Simulation summary

optB88-vdW//rev-vdW-DF2 run on reaction Ti(CH3CH(CH3)O)4(g) + 5 AlH(CH3)2(g) → TiAl(s) + 4 Al(CH3CH(CH3)O)(CH3)2(g) + 3/2 H2(g) + 2 CH4(g) (remark: this method missed its lab check, putting depositions too far uphill) finished: electronic reaction energy = -3.30 eV, reaction free energy with each gas at 1 bar (200 °C) = -3.45 eV, reaction free energy with each gas at 1 bar (300 °C) = -3.54 eV, reaction free energy with each gas at 1 bar (400 °C) = -3.62 eV
optB88-vdW//rev-vdW-DF2 run on reaction 5 Ti(CH3CH(CH3)O)4(g) + 3 SiH4(g) → Ti5Si3(s) + 20 CH3C(CH3)O(g) + 16 H2(g) (remark: this method missed its lab check, putting depositions too far uphill) finished: electronic reaction energy = 30.94 eV, reaction free energy with each gas at 1 bar (200 °C) = 7.10 eV, reaction free energy with each gas at 1 bar (300 °C) = 2.90 eV, reaction free energy with each gas at 1 bar (400 °C) = -1.31 eV
optB88-vdW//rev-vdW-DF2 run on overall reaction MoI4(g) + 10/3 SiH3CH3(g) -> MoSi2(s) + 4/3 SiI3CH3(g) + 4 H2(g) + 2 CH4(g) (remark: this method missed its lab check, putting depositions too far uphill) finished: electronic reaction energy = -3.59 eV, reaction free energy with each gas at 1 bar (200 °C) = -4.76 eV, reaction free energy with each gas at 1 bar (300 °C) = -4.99 eV, reaction free energy with each gas at 1 bar (400 °C) = -5.24 eV
rev-vdW-DF2 run on reaction Rh(hfac)(CO)2(g) + 3/8 Al(CH3)3(g) → Rh(s) + 3/8 Al(hfac)(CH3)2(g) + 1/2 Hhfac(g) + 3/8 CH2CF2(g) + 9/4 CO(g), Hhfac: hexafluoroacetylacetone (enol), hfac: hexafluoroacetylacetonate (remark: this method missed its lab check, putting depositions too far uphill) finished: electronic reaction energy = 1.06 eV, reaction free energy with each gas at 1 bar (200 °C) = -0.56 eV, reaction free energy with each gas at 1 bar (300 °C) = -0.87 eV, reaction free energy with each gas at 1 bar (400 °C) = -1.18 eV